DFT results

hybrid DFT (HSE06) run on BeCu₂SiS₄ (I-42m, #121), Al substituting for Be (Al_Be) finished: ε(+/−) − E_v = 2.20 eV, E_c − ε(+/−) = 0.51 eV
hybrid DFT (HSE06) run on Cd4TeSe3 (P-43m), (100) surface, ending in half a plane of Cd over 2 Se, from the bulk band edges finished: E_vac − E_CBM = 4.45 eV